Simulation summary

r2SCAN gives Pd5Al3 (Pbam, no. 55) (at T = 600 K) a median heat-carrier MFP of 5.1 nm, a median phonon group velocity (heat-carrying modes) of 2.2 km s⁻¹ and a thermal-conductivity-weighted median phonon lifetime of 2.2 ps. HSE06 predicts that O1-NiO2 has an ion-clamped dielectric constant of 8.97, an optical refractive index of 3.00, an optical birefringence of 1.568, a reflectance in the transparent region below the gap of 0.249 and an electronic polarizability volume of 5.01 Å³ per formula unit. HSE06 + spin-orbit coupling gives electrons in Mg3ZnO4 (P4/mmm) a Seebeck coefficient at room temperature and a carrier concentration of 1e+18 cm⁻³ of -355 uV/K, a Seebeck coefficient at room temperature and a carrier concentration of 1e+19 cm⁻³ of -170 uV/K and a Seebeck coefficient at room temperature and a carrier concentration of 1e+20 cm⁻³ of -48 uV/K. HSE06 + spin-orbit coupling gives p-type carriers in Na3AgO2 (Ibam, no. 72) a Seebeck coefficient at 600 K and a carrier concentration of 1e+18 cm⁻³ of 616 uV/K, a Seebeck coefficient at 600 K and a carrier concentration of 1e+19 cm⁻³ of 418 uV/K, a Seebeck coefficient at 600 K and a carrier concentration of 1e+20 cm⁻³ of 232 uV/K and a Seebeck coefficient at 600 K and a carrier concentration of 1e+21 cm⁻³ of 95 uV/K. r2SCAN + spin-orbit coupling predicts that MgHg4Te5 (I-4m2) (remark: The undoped crystal's own electrons and holes change the coefficient by 10 μV/K or more up to 10¹⁹ per cm³ at 300 K, up to 10¹⁹ at 600 K and up to 10²⁰ at 900 K, and the second set's often at heavier doping and lower temperature too. Those values, of which some even have their sign reversed, hang on the gap, and on giving electrons and holes the same relaxation time. r2SCAN usually makes a gap too narrow. HSE06 gives these bands a gap of 0.22 eV) has a thermoelectric power of the undoped crystal parallel to the a axis at room temperature of -75 uV/K, a thermoelectric power of the undoped crystal parallel to the a axis at 600 K of -66 uV/K, a thermoelectric power of the undoped crystal parallel to the a axis at 900 K of -60 uV/K, a Seebeck coefficient S_c of the undoped material at room temperature of -78 uV/K, a Seebeck coefficient S_c of the undoped material at 600 K of -91 uV/K and a Seebeck coefficient S_c of the undoped material at 900 K of -95 uV/K. r2SCAN gives LaIr2O6 (P-31m) a pressure coefficient of the highest-frequency mode of 5.0 cm-1/GPa, a −∂ln ν/∂ln V for the topmost phonon mode of 1.06, a lowest mode Grüneisen constant from 50 cm-1 upwards of -0.8 and a bulk modulus of 145 GPa. HSE06 + spin-orbit coupling predicts that p-type carriers in ZrTiSe4 (P2/m, no. 10) has a maximum PF/τ at room temperature with a Seebeck coefficient of at least 100 μV/K in magnitude of 6.0 ×10¹⁰ W/(m K² s). r2SCAN + spin-orbit coupling gives p-type carriers in Cs2Pt (P6_3/mmc, no. 194) (remark: The undoped crystal's own electrons and holes change the coefficient by 10 μV/K or more up to 10¹⁸ per cm³ at 900 K, and the second set's often at heavier doping and lower temperature too. Those values hang on the gap, and on giving electrons and holes the same relaxation time. HSE06 gives these bands a gap of 2.17 eV; The holes are so heavy that they may hop rather than move in bands, which the calculation assumes) a Seebeck coefficient at room temperature and a carrier concentration of 1e+18 cm⁻³ of 780 uV/K, a Seebeck coefficient at room temperature and a carrier concentration of 1e+19 cm⁻³ of 582 uV/K, a Seebeck coefficient at room temperature and a carrier concentration of 1e+20 cm⁻³ of 387 uV/K and a Seebeck coefficient at room temperature and a carrier concentration of 1e+21 cm⁻³ of 210 uV/K. HSE06 + spin-orbit coupling gives conduction electrons in CdZn4Te4S (Imm2, no. 44) a Seebeck coefficient at 600 K and a carrier concentration of 1e+18 cm⁻³ of -329 uV/K, a Seebeck coefficient at 600 K and a carrier concentration of 1e+19 cm⁻³ of -150 uV/K and a Seebeck coefficient at 600 K and a carrier concentration of 1e+20 cm⁻³ of -54 uV/K. r2SCAN gives Ag2GeSeS2 (Cmc2_1, no. 36) (remark: signs depend on the cell's orientation) an EO coefficient r33 of -5.51 pm/V, an EO coefficient r51 of 5.24 pm/V, an EO coefficient r13 of 4.39 pm/V, an EO coefficient r23 of 3.40 pm/V and an EO coefficient r42 of 2.99 pm/V. HSE06 + spin-orbit coupling predicts that conduction electrons in Ba3ZnO4 (R-3c, no. 167) has a maximum PF/τ at room temperature of 8.5 ×10¹⁰ W/(m K² s), a maximum PF/τ at 600 K of 20 ×10¹⁰ W/(m K² s) and a maximum PF/τ at 900 K of 32 ×10¹⁰ W/(m K² s). r2SCAN+rVV10 predicts that 1T-NbTe2 (P-3m1) has a DOS at the Fermi level (SOC included) of 0.59 per eV per atom. r2SCAN gives LaS2 (Pnma, no. 62) (at T = 300 K) an upper cut-off frequency enclosing 50% of the integrated spectral thermal conductivity κ(ω) of 53 cm-1 and an upper cut-off frequency enclosing 90% of the integrated spectral thermal conductivity κ(ω) of 131 cm-1. r2SCAN+rVV10 predicts that AuF2 (Immm, no. 71) has a distance between the nearest gold and fluorine atoms of 2.12 Å. r2SCAN gives the S 2p XPS peak of cubic ZrOS (reference: 2H-TaS2, in space group 194) an E_B measured from E_VBM of 159.87 eV, a XPS chemical shift of -0.94 eV, a core-level binding energy shift due to initial-state effects of -1.57 eV and a core-level shift due to final-state effects of 0.63 eV. r2SCAN predicts that Ga8As7N (F-43m) has an average linear thermal expansivity at room temperature of 7.2 10⁻⁶/K, a mean CLTE, 300 K to 1000 K of 7.9 10⁻⁶/K, an α_L (full QHA, 300 K) of 7.5 10⁻⁶/K, a thermodynamic Gruneisen parameter (300 K) of 0.92, a (∂P/∂T)_V at room temperature of 1.6 MPa/K and a ΔV_ZP/V_static of 0.43 % of volume.